Computed values

Crystal & Space group & Theory & Arithmetic mean of the Voigt and Reuss shear moduli [GPa] & VRH-averaged elastic modulus E [GPa] & Hill-averaged Poisson ratio & v_L (polycrystal) [km s⁻¹] & v_t (polycrystal) [km s⁻¹] & Elastic-constant Debye temperature T_D [K] \\
\hline
CdPbPAs & I2_12_12_1 & PET-OMAD-S (machine-learned potential) & 22.48 & 58.72 & 0.306 & 3.564 & 1.884 & 206.8 \\
ordered Sc0.25In0.5Al0.25N & Cmmm & SevenNet-0 (machine-learned potential) & 79.44 & 209.2 & 0.317 & 6.834 & 3.537 & 519.4 \\